- ZrPtGa (P-62c): DFT (r2SCAN) ΔH_f -1.08 eV/atom